Calculated properties

compound & symmetry & method & remark & result \\
\hline
rhombohedral RbTbSe$_2$(0001)/cubic SrF$_2$(111) & - & r2SCAN+rVV10 with HSE06 band edges & 4f levels left out & valence offset (film less substrate) 7.29 eV; conduction offset (film less substrate) 0.760 eV \\
monolayer α-In$_2$Se$_3$ (tetrahedral In down) on a Pt$_3$Sn(111) electrode & - & r2SCAN+rVV10 & - & unrelaxed work of separation 0.496 J/m²; spacing 2.98 Å; work function of the contact 5.14 eV; change of vacuum level on adding the sheet 0.948 eV \\
B2 TmTl(100)/orthorhombic SiS$_2$(010) & - & r2SCAN+rVV10 & this method failed a lab check: work of separation & work of separation 2.44 J/m² \\
β-Al$_{0.25}$In$_{0.25}$Ga$_{1.5}$O$_3$/β-AlIn$_{0.25}$Ga$_{0.75}$O$_3$ on β-Al$_{0.25}$In$_{0.25}$Ga$_{1.5}$O$_3$(−201) & - & a dielectric-dependent hybrid with spin–orbit coupling & - & electron barrier from the first layer into the second 0.496 eV; calculated first layer's gap 4.95 eV; calculated second layer's gap 5.64 eV \\
P6422 TaSi2(10-11) on P63/mmc Ru(0001), fit 2 & - & r2SCAN+rVV10 & - & work of separation 4.52 J/m²; shortest distance across 2.30 Å; contact potential -0.0825 eV \\
cubic ZnSe(110)/rhombohedral IrF$_3$(10-14) & - & r2SCAN+rVV10 with HSE06 band edges & - & valence offset (film less substrate) -0.740 eV; conduction offset (film less substrate) -1.63 eV \\
YO & Fm-3m & DFT-r2SCAN & - & volume 13.8 Å³ per atom \\
cubic ScAl$_3$(110)/tetragonal AlInAs$_2$(112) [zincblende (110)] & - & r2SCAN+rVV10 & this method failed a lab check: work of separation & work of separation 1.65 J/m² \\
Cd contact to InAlAs$_2$(110) & - & r2SCAN with HSE06 band edges & this method failed a lab check: a barrier's change between two contacts on one III–V crystal; this method failed a lab check: a barrier's change between two nitrides or other such compounds on Si or Ge & electron barrier 0.741 eV; hole barrier 0.619 eV \\
P63/mmc Hf3Al3C5(0001) on I-42d AgGaSe2(101) & - & r2SCAN+rVV10 & this method failed a lab check: work of separation & work of separation 1.79 J/m² \\
β-(Al$_{0.125}$Ga$_{0.875}$)$_2$O$_3$/β-AlIn$_{0.25}$Ga$_{0.75}$O$_3$ on β-Ga$_2$O$_3$(001) & - & a dielectric-dependent hybrid with spin–orbit coupling & this method failed a lab check: barrier for holes & hole barrier from the first layer into the second 0.113 eV \\
Fm-3m NbN(100) on C2/c Bi2Se3O10(110) & - & r2SCAN+rVV10 & this method failed a lab check: work of separation & work of separation 1.43 J/m² \\
wurtz-stannite AgCd$_2$GaS$_4$(100)/cubic RuGe(100) & - & r2SCAN+rVV10 & - & work of separation 1.46 J/m²; shortest distance across 2.30 Å; interface dipole 0.475 eV \\
B35 CoSn(10-10)/trigonal Ge$_2$As$_2$Te$_5$(0001) & - & r2SCAN+rVV10 & - & shortest distance across 2.41 Å; interface dipole -0.00872 eV \\
cubic NbN(100)/orthorhombic Cu$_3$Sn(001) & - & r2SCAN+rVV10 & - & work of separation 1.44 J/m²; shortest distance across 2.22 Å; contact potential -1.63 eV \\
AlGaAs (56.25% Al)/InAlP (43.75% In) on GaAs(001) & - & HSE06 with spin–orbit coupling & - & electron barrier from the first layer into the second -0.278 eV; hole barrier from the first layer into the second 0.498 eV; calculated first layer's gap 1.96 eV; calculated second layer's gap 2.18 eV \\
orthorhombic MoP$_2$(010) on cubic MgSe$_2$(100) & - & r2SCAN+rVV10 with HSE06 band edges & this method failed a lab check: a barrier's change between two metals on one substrate & electron barrier 1.56 eV; hole barrier 1.10 eV \\
cubic GaN(110)/TiO$_2$(101) [I4$_1$/amd] & - & r2SCAN+rVV10 & - & work of separation 0.800 J/m²; shortest distance across 1.91 Å; interface dipole -0.142 eV \\
tetragonal HgI$_2$(001)/cubic BaSnO$_3$(100) & - & r2SCAN+rVV10 with HSE06 band edges & - & valence offset (film less substrate) -0.00508 eV; conduction offset (film less substrate) -0.820 eV \\
delafossite PtCoO$_2$(0001)/cubic pyrochlore Ca$_2$Nb$_2$O$_7$(110) & - & r2SCAN+rVV10 & - & shortest distance across 2.01 Å; interface dipole 0.919 eV \\
film of CuOs on Al$_2$O$_3$ & - & r2SCAN with HSE06 band edges & a learned potential made the glass; doubtful & hole barrier 4.14 eV \\
interface between molybdenum and lead & - & DFT-r2SCAN & - & interface energy 1.40 J/m²; work of separation 1.94 J/m² \\
rhombohedral CuAlO$_2$(01-12)/cubic GaAs(110) & - & r2SCAN+rVV10 & - & work of separation 0.446 J/m²; shortest distance across 2.10 Å; interface dipole -0.319 eV \\
F-43m ZnSe(110) on R-3m RbTmO2(0001), fit 2 & - & r2SCAN+rVV10 & - & work of separation 0.222 J/m²; shortest distance across 3.68 Å; interface dipole 2.24 eV \\